AlZn2AgS4 [I-42m, no. 121], (102) surface plane by r2SCAN → VBM depth below vacuum 6.07 eV
AlAu2Ir2Ti2 [Amm2, no. 38] by r2SCAN → G 69 GPa, E 185 GPa
TbNiRhAs2 [P4/nmm], (103) surface, no spin by r2SCAN → E_vac − EF 4.27 eV
BaZnH4 [Pnma], (110) surface by r2SCAN → surface energy γ 0.47 J/m^2
Rb3W2O8 [P-1] by r2SCAN → mean atomic volume 18.4 Å^3/atom
Al2BeHg3Cu2Te8 [P-4, no. 81] by HSE06 → computed energy band gap 1.42 eV
AlGa2InAs4 [I-42m, no. 121], H_i by the study of a defect in HSE06 (with r2SCAN's lattice and size correction) → HSE06 donor ionization energy 0.38 eV, deepest defect energy level above the VBM or below the CBM, whichever is closer (DFT-HSE06) 0.38 eV
Zr5N6 [P63/mmc, no. 194] by r2SCAN → magnetization M 0.00 Bohr magnetons per atom